Computed values

formula	symmetry	functional	shear modulus μ [GPa]	elastic modulus [GPa]
Mo$_2$O$_6$·H$_2$O	No. 8	r2SCAN	28	70
RbNaAl2(CN2)4	P4122	r2SCAN	9	24